According to SCAN+rVV10, zinc on the silver site (Zn_{Ag}) in Sn2Cu2AgNi3 [P-4m2] (1 of 4 replaced) has an electronic density of states near the Fermi level (within about 0.4 eV) of 0.494 states/eV per atom.